Calculated properties

Sb in Cu at 380 °C and −1.5 GPa; PBEsol energies in the five-frequency model (remark: positive pressure is hydrostatic tension); diffusion activation energy Q_solute: 1.80 eV